Computed values

According to DFT-PBEsol, CsRbGeBr4 (I4mm) (-2% biaxial strain in the (110) plane) (remark: doubtful) has an orientationally averaged electronic relative permittivity εr,∞ of 5.473 and a directionally averaged long-wavelength refractive index of 2.339.
According to DFT-PBEsol, CsRbKP (F-43m) (remark: doubtful) has an orientationally averaged electronic relative permittivity εr,∞ of 7.301 and a directionally averaged long-wavelength refractive index of 2.702.
According to DFT-PBEsol, BePb3STe3 (R3m) (remark: doubtful) has an orientationally averaged electronic relative permittivity εr,∞ of 12.91 and a directionally averaged long-wavelength refractive index of 3.593.
According to N12, SiO2 (P1) has an orientationally averaged electronic relative permittivity εr,∞ of 1.986 and a directionally averaged long-wavelength refractive index of 1.409. In experiments on SiO2 (amorphous), the refractive index is 1.46 (infrared). In experiments on SiO2 (phase not stated), the electronic permittivity is 2.3 (square of refractive index).
At the DFT-PBEsol level, CdSnO3 (P2_1/m) (uniaxially strained by -2.25% along [010]) (remark: doubtful) shows an orientationally averaged electronic relative permittivity εr,∞ of 4.583 and a directionally averaged long-wavelength refractive index of 2.141.
At the DFT-PBEsol level, Sc2InYN4 (P2/m) (remark: doubtful: two programs disagree under PBEsol) shows an orientationally averaged electronic relative permittivity εr,∞ of 10.13 and a directionally averaged long-wavelength refractive index of 3.183.
At the DFT-r2SCAN level, CaS3 (Aea2) (biaxial ε∥ = -0.75%, (001) plane) (remark: doubtful) shows an orientationally averaged electronic relative permittivity εr,∞ of 5.546 and a directionally averaged long-wavelength refractive index of 2.355.
According to r2SCAN+D3(BJ)-ATM, Li2TiN2 (P-3m1) (remark: doubtful) has an orientationally averaged electronic relative permittivity εr,∞ of 8.818 and a directionally averaged long-wavelength refractive index of 2.970.
At the DFT (LDA) level, In2SeBr4 (I4/mmm) (remark: doubtful) shows an orientationally averaged electronic relative permittivity εr,∞ of 6.837 and a directionally averaged long-wavelength refractive index of 2.615.
According to DFT-r2SCAN, Al4TeS5 (P1) has an orientationally averaged electronic relative permittivity εr,∞ of 5.069 and a directionally averaged long-wavelength refractive index of 2.251.
According to DFT-PBEsol, Sc2InAlN4 (Cmmm) (remark: doubtful) has an orientationally averaged electronic relative permittivity εr,∞ of 9.694, a lattice thermal conductivity (κxx + κyy + κzz)/3 at 300 K of 9.956 W m-1 K-1, a κl,avg (300 K, no isotope scattering) of 9.960 W m-1 K-1 and a directionally averaged long-wavelength refractive index of 3.114.
According to r2SCAN+D3(BJ)-ATM, LiZnBO3 (P-1) has an orientationally averaged electronic relative permittivity εr,∞ of 2.924 and a directionally averaged long-wavelength refractive index of 1.710.